Compound  Space group  Theory  Formation energy from the elements [eV/atom]  experiment
HoRhBi  Pnma  PBE  -0.69  -
V4Os3Si  Im-3m  r²SCAN  -0.28  -
Rb3LiO2  P42/mnm  r²SCAN  -1.24  -
Mg2MnWO6  R3  r²SCAN+U  -2.55  -
spinel LiTi2O4  Fd-3m  r²SCAN+U  -3.07  -
TlMgF3  R-3  r²SCANh  -3.07  -
CsAg  Pm-3m  PBE  0.06  -
beta-B2O3  -  r²SCAN+U  -2.62  B2O3 (hexagonal, P3121): formation enthalpy -1273.5 kJ/mol, or -2.6398 eV/atom (298 K)
K3FeO2  P41212  r²SCAN  -1.24  -
PdCl3  C2  r²SCAN+rVV10  -0.61  -
ThV6Sn6  P6/mmm  r²SCAN+rVV10  -0.25  -
kalsilite (KAlSiO4)  P63  PBE  -2.77  formation enthalpy -2131.4 kJ/mol (kalsilite, 298.15 K)
Be2ScF7  C2  r²SCAN  -3.79  -
Os2Si3C  I-4m2  r²SCAN  0.09  -
LaPdGe2  Cmcm  r²SCAN  -0.89  -
Pd8Pt4Te5  I4/m  r²SCAN  -0.16  -
LiMn2AsO6  R3  r²SCAN+U  -1.91  -
BaMn2SiP  I4mm  r²SCAN  -0.68  -
WOCl2  P4_2/mcm  r²SCAN+U  -1.36  WOCl2 (phase not stated): formation enthalpy -648 kJ/mol (298 K)
TiBe2P2  P6_3/mmc  r²SCAN  -0.58  -
NaMn2AgBi2  P4mm  r²SCAN+rVV10  -0.10  -
K2PtBr6  I4/m  r²SCAN+rVV10  -1.15  K2PtBr6 (Fm-3m): formation enthalpy -1040 kJ/mol (single crystal, 298 K)
Cs4MgBi2  R-3m  r²SCAN  -0.51  -
TlTaSe3  P6_3mc  HSE06  -0.70  -
NaBeAs  P-6m2  r²SCAN  -0.51  -
PdGeF6  R-3  r²SCAN+rVV10  -2.23  -
Na5Mn6Sb4As2  Cmm2  r²SCAN  -0.49  -
Sc2MnIr5B2  P4/mbm  PBE  -0.74  -
Be2AlCl3F4  Fmmm  r²SCAN  -2.80  -
SrCoGe2O6  R3  r²SCAN+U  -2.04  -
CoB  Pnma  r²SCAN  -0.29  -
BaPdAs2  Cmcm  r²SCAN  -0.91  -